We ran optPBE-vdW on CaTlInCl4 in Cm and found that its formation energy from the elements is -1.79 eV atom⁻¹. When Al$_{4}$Si$_{4}$As$_{3}$P in Cm is calculated with PBEsol, the average volume per atom is 21.6 Å³/atom. When Lu$_{5}$C in R-3m is calculated with r2SCAN (remark: without LO-TO splitting), the ω$_{max}$(Γ) is 439 cm^-1. We ran PBEsol on CsAcTeSe in R3m (+1% [11-20] uniaxial strain) and found that its frequency of the lowest Γ-point optical mode (negative values denote imaginary frequencies) is 46.46 cm^-1, its average electronic part of the relative permittivity is 5.529 and its zero-frequency electronic refractive index (directional average) is 2.351. We ran PBEsol on NaRhS$_{2}$ in R-3m (remark: without LO-TO splitting) and found that its ω$_{max}$(Γ) is 347 cm^-1. We ran r²SCAN+D3(BJ)-ATM on CsNaSeF6 in #149 (-1% biaxial strain in the (0001) plane) and found that its average electronic part of the relative permittivity is 2.091, its zero-frequency electronic refractive index (directional average) is 1.446 and its extraordinary minus ordinary refractive index is -0.002. When chalcopyrite CuGaTe$_{2}$ (-3% [110] uniaxial strain) is calculated with HSE06, the mean ε$_{trans}$ is 0.800 %. When Y2MnRe3Al4C2 in Fmmm (on the lattice of Y2MnFe3Al4C2) is calculated with r2SCAN, the density of electronic states g(E) within roughly 0.4 eV on either side of the Fermi level is 0.417 states/eV per atom, the spin polarisation in the vicinity of the Fermi level is -0.58 % and the highest spin moment of any atom is 1.599 μ_B. When Ni$_{3}$As$_{2}$O$_{8}$ in P-1 is calculated with PBEsol+DMFT, the computed bandgap energy is 3.70 eV. We ran WC on HfAuAl in F-43m and found that its computed direct gap E$_{g}$,dir is 0.666 eV. When Na$_{2}$LiSb in P6$_{3}$/mmc is calculated with PBEsol (remark: doubtful), the average electronic part of the relative permittivity is 8.462, the average κ$_{L}$ at room temperature is 2.271 W/(m·K), the lattice contribution to the thermal conductivity normal to the c axis at room temperature is 2.424 W/(m·K), the κ$_{L}$ along the c axis at room temperature is 1.965 W/(m·K), the mean phonon thermal conductivity κ$_{ph}$ at room temperature, excluding phonon-isotope scattering is 2.284 W/(m·K) and the zero-frequency electronic refractive index (directional average) is 2.909. When KRbLaYTe$_{4}$ in P2/m is calculated with PBEsol, the bulk modulus B is 28 GPa.